Calculated properties

Crystal	Symmetry	Case	Functional	Remark	Substitution energy [eV]
GaAlAs2	#156	tin substitutional on gallium (site 3 of 3), 1/9 substitution	r2SCAN meta-GGA	doubtful: it includes the strain energy of another functional's geometry	1.6